* AgLaMgSi2 [I-4m2]: optB88-vdW near-Fermi-level density of states (DOS, window half-width ≈ 0.4 eV) 0.407 states/eV per atom